* MgAu5Ga intermetallic [P4/mmm, no. 123]: r²SCAN L* (CIELAB colour) 91, CIELAB a* -2, color parameter b* 11, CIE 1976 a,b chroma 11
* scandium titanium nickel hydride ScTiNi2H6 [Amm2, no. 38]: r²SCAN L* (CIELAB colour) 71, CIELAB a* -2, color parameter b* -2, CIE 1976 a,b chroma 3
* hafnium tantalum nitride Hf3Ta3N [Fd-3m, no. 227]: r²SCAN L* (CIELAB colour) 77, CIELAB a* 2, color parameter b* -1, CIE 1976 a,b chroma 2
* LaAu3Al7 intermetallic [R-3c, no. 167]: r²SCAN L* (CIELAB colour) 81, CIELAB a* 1, color parameter b* 0.00, CIE 1976 a,b chroma 1
* Co2Ni4Cu intermetallic [R-3m, no. 166]: r²SCAN L* (CIELAB colour) 84, CIELAB a* 2, color parameter b* 1, CIE 1976 a,b chroma 2
* HfPtZn2 intermetallic [Cmcm, no. 63]: r²SCAN L* (CIELAB colour) 80, CIELAB a* 3, color parameter b* 7, CIE 1976 a,b chroma 7
* PdPt2Zn4 intermetallic [I4/mmm, no. 139]: r²SCAN L* (CIELAB colour) 79, CIELAB a* 3, color parameter b* 6, CIE 1976 a,b chroma 7
* erbium rhenium boride Er2ReB6 [Pbam, no. 55]: r²SCAN L* (CIELAB colour) 70, CIELAB a* -1, color parameter b* -1, CIE 1976 a,b chroma 1
* ScMgGaAl intermetallic [Pmmm, no. 47]: r²SCAN L* (CIELAB colour) 82, CIELAB a* -1, color parameter b* -2, CIE 1976 a,b chroma 2
* nickel indium telluride Ni3In2Te2 [R-3m, no. 166]: r²SCAN L* (CIELAB colour) 76, CIELAB a* -2, color parameter b* -4, CIE 1976 a,b chroma 4
* V3Mn2 intermetallic [P4/mmm, no. 123]: r²SCAN L* (CIELAB colour) 76, CIELAB a* 0.00, color parameter b* 0.00, CIE 1976 a,b chroma 0.00
* gold antimonide AuSb [Cmcm, no. 63]: r²SCAN+rVV10 L* (CIELAB colour) 85, CIELAB a* 1, color parameter b* 1, CIE 1976 a,b chroma 2
* SrCuIn6 intermetallic [P4/mmm, no. 123]: r²SCAN L* (CIELAB colour) 84, CIELAB a* 2, color parameter b* -3, CIE 1976 a,b chroma 4
* Ba5Mg4In [P4/mmm]: r²SCAN L* (CIELAB colour) 79, CIELAB a* -3, color parameter b* 3, CIE 1976 a,b chroma 5
* Sc4Ir2Pt intermetallic [R-3m, no. 166]: r²SCAN L* (CIELAB colour) 81, CIELAB a* -4, color parameter b* 16, CIE 1976 a,b chroma 16
* calcium yttrium antimonide CaY2Sb2 [P4/mbm, no. 127]: r²SCAN+rVV10 L* (CIELAB colour) 68, CIELAB a* 2, color parameter b* 2, CIE 1976 a,b chroma 3